DFT results

PBE predicts that Hf<sub>2</sub>N<sub>5</sub>TiVZr (Imm2) (remark: doubtful: it includes the strain energy of another functional's geometry) has a ΔH<sub>mix</sub> relative to Hf<sub>2</sub>Zr<sub>2</sub>TiN<sub>5</sub> (Immm) and Hf<sub>2</sub>V<sub>2</sub>TiN<sub>5</sub> (Immm) of 2.964 meV per atom.